Zn4RhNi (space group I4/mmm, #139) by PET-OMat-S (machine-learned potential) => G_VRH 45.43 GPa, isotropic Young's modulus in the Voigt–Reuss–Hill (VRH) scheme 118.3 GPa, isotropic Poisson ratio (VRH) 0.302
K2Pt3Se4 (space group Fmmm, #69) by PET-OMat-S (machine-learned potential) => G_VRH 5.62 GPa, isotropic Young's modulus in the Voigt–Reuss–Hill (VRH) scheme 15.35 GPa, isotropic Poisson ratio (VRH) 0.366, longitudinal sound speed in the polycrystalline material 2.015 km/s, S-wave velocity of the polycrystalline material 0.927 km/s, Θ_D (elastic) 102.9 K
TaMo5 (space group C2/m, #12) by PET-MAD-S 1.6 (machine-learned potential) => G_VRH 94.54 GPa, isotropic Young's modulus in the Voigt–Reuss–Hill (VRH) scheme 240.8 GPa, isotropic Poisson ratio (VRH) 0.274, longitudinal sound speed in the polycrystalline material 5.164 km/s, S-wave velocity of the polycrystalline material 2.883 km/s, Θ_D (elastic) 378.6 K
MgMn2O3 (space group Immm) by MACE-MPA-0 (machine-learned potential) (remark: not the ground state) => G_VRH 68.21 GPa, isotropic Young's modulus in the Voigt–Reuss–Hill (VRH) scheme 178.4 GPa, max. Γ phonon freq. (computed cell) 409.0 cm-1, isotropic Poisson ratio (VRH) 0.308, longitudinal sound speed in the polycrystalline material 7.368 km/s, S-wave velocity of the polycrystalline material 3.883 km/s